Simulation summary

MgCdSSe [P3m1, trigonal], (0001) biaxial strain, ε = +0.75% by GGA-PBE => calculated lowest direct bandgap 1.615 eV